Computed values

Within DFT-HSE06, Ir4Ga4AlB (C2/m) is found to have a density of states within about 0.2 eV of the Fermi level of 0.232 states/eV per atom.
Ti2ZnGa (I4/mmm) was studied in DFT-r2SCAN, where its density of states within about 0.2 eV of the Fermi level equals 0.819 states/eV per atom, its mean Fermi velocity equals 3.153 10⁵ m/s, its Drude plasma energy (mean over directions) equals 3.823 eV, its Drude plasma energy (in the basal plane) equals 4.215 eV, its Drude plasma energy (along c) equals 2.884 eV and its resistivity times mean free path, ρλ (mean over directions) equals 11.58 10⁻¹⁶ Ω m².